According to r²SCAN+D3(BJ), Ti₂HfS₄Se₂ (space group Cm) (in the Ti₂PtS₄Se₂ lattice) has a calculated bandgap energy of 0.0 eV.
At the vdW-DF3-opt2 level, Ca2CdPSb (space group Cmc21) (+1% uniaxial strain along [100], other dimensions held) shows a calculated Eg^dir of 0.715 eV.
At the SCAN0 level, BaOsGeO₆ (space group P312) (+2.4% shear, axes [11̄00] and [112̄0]) shows a calculated bandgap energy of 2.6 eV.
According to PET-OMat-S (machine-learned potential), SnCdTeSe (space group P4/mmm) has a bulk elastic modulus of 44 GPa.
According to PET-OMat-S+D3(BJ) (machine-learned potential), K2SiBr6 (space group I4/m) has a volume of 30 A^3/atom.
According to r2SCAN, LaAg₂SbO₂Se₂ (space group P4mm) (remark: doubtful: the gap is so narrow that the bands may be inverted) has a directional harmonic mean hole mass ⟨1/mh*⟩⁻¹ of 0.624 m0.
At the PBEsol level, Sc2RePt3Si4 (space group P-4m2) (on the lattice of Y2RePt3Si4) shows a near-Fermi-level density of states (DOS, window half-width ≈ 0.2 eV) of 0.434 states/eV per atom.
According to vdW-DF-cx, Ti6IrBi (space group Pm-3) (at 1.5 GPa) has a near-Fermi-level density of states (DOS, window half-width ≈ 0.2 eV) of 1.126 states/eV per atom.
At the PBEsol level, RbInBiH (space group P3m1) shows a lowest zone-center optical phonon frequency (negative if imaginary) of 62.00 cm^-1.
At the PET-MAD-S 1.6+D3(BJ) (machine-learned potential) level, chalcopyrite copper thiogallate shows a bulk elastic modulus of 82 GPa. In experiments on it, the bulk modulus is 96 GPa (chalcopyrite).
According to LDA+U+SOC, a 2D sheet of PuI₃ (plutonium(III) iodide) has an EA of 4.2 eV.
According to LDA, Sc₅Co₄Ge (space group P4/mmm) (remark: doubtful) has a volume of 15 A^3/atom.